First-principles data

- Rb2CdOF2 (Immm), (001) surface: DFT-r2SCAN specific surface energy 0.17 J/m^2
- Ti6Ge (Cmcm, no. 63): DFT-r2SCAN magnetic moment 0.02 μ_B/atom
- Sr3ZnCoO6 (R-3c), double counting: following, kelvin: 600: PBEsol+DMFT at 600 K, paramagnetic paramagnetic bandgap E_g calculated with DMFT 0.5 eV, largest long-lived local moment along one axis in paramagnetic DMFT 1.00 μB, largest DMFT instantaneous on-site magnetic moment (z component) 1.55 μB
- Sc3O4 (P2/c, no. 13): DFT-r2SCAN E_form -3.54 eV/atom
- tetragonal copper manganese arsenide: r2SCAN+rVV10 volumetric mass density 7.23 g cm⁻³, E_compound − E_competing phases 132 meV atom⁻¹, cohesive energy (E_coh) 3.73 eV/atom, electronic density of states at the Fermi level N(E_F) 0.47 per eV per atom
- LaSbSe (C2/m, no. 12): r2SCAN+rVV10 modulus of rigidity 41 GPa, E 102 GPa
- rutile nickelous fluoride (P42/mnm, no. 136): r2SCAN+U incompressibility 125 GPa [measured: bulk modulus 119 GPa]
- Al6Mn6NbSi8 (C2, no. 5): DFT-r2SCAN modulus of rigidity 105 GPa, E 245 GPa